Simulation summary

With HISS, we obtain for Zr₃Pd₂PtIn₃ (P-62m) a density of states within about 0.2 eV of the Fermi level of 0.241 states/eV per atom.

With rSCAN, we obtain for SnZrSe₂Te₂ (Cm) a density of states within about 0.2 eV of the Fermi level of 0.242 states/eV per atom.

With r2SCAN-L, we obtain for HfFeRhIn (F-43m) a density of states within about 0.2 eV of the Fermi level of 0.243 states/eV per atom and a mean Fermi velocity of 2.437 10⁵ m/s.

With HSE06, we obtain for La₂PtNi₃ (R-3m) a density of states within about 0.2 eV of the Fermi level of 0.382 states/eV per atom, a shear modulus (Hill average) of 34.75 GPa, a Young's modulus (Hill average) of 94.82 GPa, an elastic constant C11 of 168.0 GPa, an elastic constant C12 of 92.21 GPa and an elastic constant C13 of 91.53 GPa.

With PBEsol, we obtain for CoNiGe₂Si₂ (R3m) (biaxial ε_∥ = +3%, (0001) plane) a density of states within about 0.2 eV of the Fermi level of 0.276 states/eV per atom, an energy relative to the unstrained cell of 19.76 meV/atom and a mean in-plane stress, positive in tension of 7.485 GPa.

Calculations on Hf₃PN (Cmcm) with r2SCAN yield a density of states within about 0.2 eV of the Fermi level of 0.263 states/eV per atom, a shear modulus (Hill average) of 119.2 GPa, a Young's modulus (Hill average) of 296.8 GPa, a Poisson's ratio (Hill average) of 0.245, a longitudinal speed of sound in a polycrystal of 5.302 km/s and a transverse speed of sound in a polycrystal of 3.081 km/s.

With OFR2, we obtain for VZnGa (P6₃/mmc) (at 1.5 GPa) a density of states within about 0.2 eV of the Fermi level of 0.616 states/eV per atom, a spin polarisation near the Fermi level of 33.53 % and a largest spin moment on one atom of 1.137 μB.

Calculations on WFe₂Ni (P4/mmm) (biaxial ε_∥ = -0.8%, (001) plane) with LDA yield a density of states within about 0.2 eV of the Fermi level of 0.918 states/eV per atom, a mean Fermi velocity of 2.680 10⁵ m/s and a largest spin moment on one atom of 0.000 μB.

Calculations on Ag₂SnSbSe₄ (P2/m) (biaxial ε_∥ = -3.6%, (001) plane) with v2-sregTM yield a density of states within about 0.2 eV of the Fermi level of 0.198 states/eV per atom.

With PBEsol, we obtain for Pt5LiAg2 (I4/mmm) (-3% biaxial strain in the (001) plane) a density of states within about 0.2 eV of the Fermi level of 0.652 states/eV per atom, an energy relative to the unstrained cell of 25.75 meV/atom and a mean in-plane stress, positive in tension of -9.589 GPa.

Calculations on Ir₃NiGe₄ (Pm) with LDA yield a density of states within about 0.2 eV of the Fermi level of 0.354 states/eV per atom.

With AM05, we obtain for Nb₆GaSn (Pm-3) (fixed Nb₆AlGa cell) a density of states within about 0.2 eV of the Fermi level of 1.477 states/eV per atom.